Simulation summary

Sc2PdAu (P4/mmm) / vdW-DF-cx / average volume per atom 18 Å³/atom
SrMgIn2 (#225) / DFT-HSE06 / average volume per atom 28 Å³/atom
SrBa2PbTeSe3 (#6) / PET-OMAD-S (machine-learned potential) / average volume per atom 34 Å³/atom
ordered HgSn0.5Ge0.5As1.5P0.5 (#1) / DFT-r2SCAN / average volume per atom 26 Å³/atom
YCoGa5 (P4/mmm) / DFT-r2SCAN / average volume per atom 17 Å³/atom
PtTiCuAl (#131) / DFT-HSE06 (remark: doubtful) / average volume per atom 14 Å³/atom
PbS2 (#140) / DFT-r2SCAN / average volume per atom 24 Å³/atom
Zr5VC2N4 (#187) / PET-OMAD-S (machine-learned potential) / average volume per atom 11 Å³/atom
Ca2NI (#194), biaxially strained by +1% in the (10-10) plane / CHGNet 0.3.0 (machine-learned potential) / average volume per atom 24 Å³/atom
In2Se (P-3m1), -1.5% biaxial strain in the (11-20) plane / DFT (LDA) / average volume per atom 25 Å³/atom
Cd3Hg3Se2Te4 (#8) / DFT-PBEsol / average volume per atom 32 Å³/atom
ordered Sn0.1Ge0.9 (#160) / MACE-MPA-0 (machine-learned potential) / average volume per atom 24 Å³/atom